r2SCAN+U (on a learned potential's structures, which DFT didn't relax again where its forces were small, with any size correction from that potential's own relaxations) run on barium manganese tetrafluoride (BaMnF4) (Cmc2_1, no. 36) (remark: here with no correction for the supercell's size) finished: F vacancy migration barrier along the lowest-energy path = 0.31 eV